Simulation summary

crystal, symmetry, case, theory, remark, result
normal-density amorphous SiO2 generated by bond switching, -, "reaction Si-O + HCl → Si-Cl + H-O of one molecule with one Si-O bond, lowest found in a search over such bonds", rev-vdW-DF2 on r2SCAN+rVV10 geometries, "barely checked against measurements; the glass is a bond-switching model; probably about 0.2 eV too low, to judge by coupled cluster on molecules; the attacked bond doesn't fully break", transition-state energy (relative to the free gas and the empty glass) 0.54 eV
"hydroxylated α-Al2O3(0001), with 15.3 bridging OH per nm²", -, "Al atom (bonded to 3 Cl, and to 3 O of the surface) of intact adsorbed Al2Cl6, coverage 0.73 per nm²", r2SCAN ΔSCF on r2SCAN+rVV10 geometries, "its lab check passed, but had no case like this; partly dissociated, with a bond stretched by over 18%; its calibration, in a metal, may not carry over", "core-level Al 2p3/2 binding energy (from the vacuum level of the adsorbate-free surface, calibrated to one measured line) 79.09 eV"
Si(OH)F2-GeH3 (SiGe cluster model) + H2O at TS1 of aqueous Si-Ge bond cleavage, -, "3 further explicit waters, in pure water, associative path; at this point: Si-O forms and 2 H transfers", ωB97M-V/SMD//B3LYP-D4, -, Si-Ge Wiberg bond order (bond to the leaving group) 0.85; intrinsic atomic orbital charge on the central Si 1.65 e; intrinsic atomic orbital charge on the leaving Ge 0.09 e; Si-O Wiberg bond order (forming bond) 0.51
monoclinic BiSbTe3, P2/m, "Ti in an interstitial position, an ordered alloy", r2SCAN+rVV10, this charge state isn't settled, Bader charge of the Ti atom (defect charge +2) 1.32 e
Zn2SnO4 (P4122) doped with Sb on 6.25% of the Sn sites (7.7×10²⁰ cm⁻³), -, "periodic array of neutral dopants, at the undoped r2SCAN lattice, no spin-orbit coupling", TASK on r2SCAN geometries, the same calculation in HSE06 missed its lab check, Fermi level above the valence band edge 3.667 eV; rise of the absorption edge 0.766 eV; optical effective mass of the electrons 0.420 m_e; unscreened plasma energy 1.59 eV
polar orthorhombic HfO2, Pca21, "Al-Ta pair (Al_Hf–Ta_Hf), charge +1, spin 1/2, about C1 symmetry, nucleus: Hf with 7 O at 2.01 to 2.33 Å, 2.33 Å from the atom with the most spin", PBEsol on HSE06 geometries, the electron may be partly the host's own; the isotropic part lacks core polarization, isotropic ¹⁷⁷Hf hyperfine coupling a -6.49 MHz; axial ¹⁷⁷Hf hyperfine coupling b (A∥ = a + 2b) -0.24 MHz
Cu substituting for Si at the (103)[010] symmetric tilt grain boundary in C11b WSi2, -, one solute atom per 1.00 nm², RPBE, not checked against measurements, Rice-Wang change in the work of separation per solute atom (negative if embrittling) (solute left where the cleavage finds it) 0.79 eV
wurtzite AlN, -, "Hf-Si pair (Hf_Al–Si_Al), in its lowest form at each charge", HSE06 hybrid DFT, not checked against measurements, "change in formation energy at a hydrostatic volume change of -1.5% (charge +1, Fermi level at the valence band top) 109 meV; change in formation energy at a hydrostatic volume change of +1.5% (charge +1, Fermi level at the valence band top) -104 meV; change in formation energy at -2% biaxial strain in the (001) plane (charge +1, Fermi level at the valence band top) 179 meV; change in formation energy at +2% biaxial strain in the (001) plane (charge +1, Fermi level at the valence band top) -190 meV; change in formation energy at -1% strain under uniaxial stress along [100] in the most favourable orientation (charge +1, Fermi level at the valence band top) 3 meV; change in formation energy at +1% strain under uniaxial stress along [100] in the most favourable orientation (charge +1, Fermi level at the valence band top) -69 meV"
substitutional Ta on a top-layer N site of the TiN(100) surface, -, Ta relaxes off the site, RPBE on rescaled rev-vdW-DF2 geometries, the same calculation in rev-vdW-DF2 missed its lab check on pure metals, "substitution energy (Ta taken from solid Ta, N returned to gaseous NH3 minus 3/2 H2) 5.16 eV; segregation energy (from the like site 4.3 Å deep, negative if this site is favored) -5.29 eV"
aqueous wet-etch step in which two HF together break the Si-N bond of the SiCN model Si(CH3)3-NHSiH3, -, "3 further explicit waters, etchant at 1 mol/L, its parts already together, associative path", PBE0-D3(BJ)/SMD//B3LYP-D4, this method missed its lab check; the change with temperature is unreliable; ωB97M-V's Si-N barriers are far below those from measured etch rates, "log10 of the Eyring rate per bond in s⁻¹ (80 °C, 1 mol/L of preassociated etchant) 5.5"
the reaction Ir(C2H4)2(acac)* → Ir(CH3C(O)CC(CH3)O)(C2H4)2* + H* on Ir(111) precovered with 11.2 Al per nm², -, "1.61 nm² cell, acac: acetylacetonate", harmonic transition-state theory on optB88-vdW//rev-vdW-DF2, "the same calculation in rev-vdW-DF2 missed its lab check on clean surfaces' barriers; the surface itself rearranges; an adsorbed state may be short-lived; the barrier may be too high, as the path starts above the reactants' lowest state; the search may have missed a lower arrangement of the layer; may be too fast, as any rise to the separated fragments isn't counted", log10 of the forward rate constant in s⁻¹ (200 °C) -4.8; log10 of the forward rate constant in s⁻¹ (300 °C) -1.4; log10 of the forward rate constant in s⁻¹ (400 °C) 1.0
bilayer of SnSSe (S-Sn-Se from the bottom) on GaSe with its upper layer shifted 7/12 of the cell's long diagonal from AbbA AbC stacking, -, "sites lettered from the bottom, anions in capitals, strained to a common lattice, AbbA BcA is at 1/3", r2SCAN+rVV10, not checked against measurements, energy relative to AbbA BcA stacking 14.82 meV per unit cell; interlayer spacing between the facing atomic planes 3.244 Å; electrostatic potential step (vacuum above minus below) 259.2 mV